1. Cs8K8Pb15AuCl48 in P1: r2SCAN+rVV10 mean atomic volume 32.7 Å3/atom